Simulation summary

| compound | symmetry | functional | Im ε_inter at ħω = 3 eV | Im ε_inter at ħω = 5 eV |
|---|---|---|---|---|
| TmRh2Si2 | I4/mmm | r2SCAN meta-GGA | 9.5 | 7.2 |